Computed values

With r2SCAN ΔSCF on r2SCAN+rVV10 geometries, we obtain for a Cl atom (bonded to Al of the surface) of reacted Si2Cl6 (split into Cl5Si2 (on Al and O) and Cl (on Al)) on pristine (0001) facet of α-phase Al₂O₃ (θ = 0.73 nm⁻²) (remark: its lab check passed, but had no case like this; other products may be lower) a Cl 2p3/2 core-electron binding energy (CEBE) from the adsorbate-free substrate's vacuum level on a scale anchored to one measured line of 203.63 eV. Calculations on a surface Cl atom (bonded to O of the adsorbate; 0.3 Å above the adsorbate-free surface's top heavy atom) beside reacted atomic O (turned into ClO (with Cl from the slab, on Si)) on α-cristobalite SiO2(101) with 4.9 Cl per nm² (coverage 0.61 per nm²) with r2SCAN ΔSCF on r2SCAN+rVV10 geometries (remark: its lab check passed, but had no case like this; other products may be lower; less sure, as electrons probably drifted into a level that the hole pulls down) yield a Cl 2p3/2 core-electron binding energy (CEBE) from the adsorbate-free substrate's vacuum level on a scale anchored to one measured line of 207.05 eV. Calculations on a Cl atom (in ClOS; bonded to S, and to Hf of the surface) of reacted SOCl2 (split into ClOS (on Hf and O) and Cl (on Hf)) on hydroxylated monoclinic HfO2(-111), with 2.3 terminal OH and 2.3 bridging OH per nm² (coverage 0.76 per nm²) with HSE06 ΔSCF on r2SCAN+rVV10 geometries (remark: its lab check passed, but had no case like this; other products may be lower) yield a Cl 2p3/2 core-electron binding energy (CEBE) from the adsorbate-free substrate's vacuum level on a scale anchored to one measured line of 204.24 eV. With RPBE ΔSCF on r2SCAN+rVV10 geometries, we obtain for a Cl atom (in Cl3MoO; bonded to Mo, and to Ru of the surface) of the adsorbed product of the step MoOCl4 → MoOCl3* + Cl* on clean (0001) surface of ruthenium (θ = 0.99 nm⁻²) (remark: its lab check passed, but had no case like this; the product may have lower forms) a Cl 2p3/2 core-level binding energy (CLBE, Fermi-level reference, aligned to one measured peak) of 198.96 eV. With r2SCAN ΔSCF on r2SCAN+rVV10 geometries, we obtain for a Cl atom (in Cl2Ti; bonded to Ti) of reacted TiCl4 (split into Cl2Ti (on Mo and O) and 2 × Cl (on Mo)) on Mo(110)-(2×1) with 0.5 ML of O in threefold hollow sites (θ = 0.89 nm⁻²) (remark: its lab check passed, but had no case like this; other products may be lower) a Cl 2p3/2 core-level binding energy (CLBE, Fermi-level reference, aligned to one measured peak) of 198.35 eV.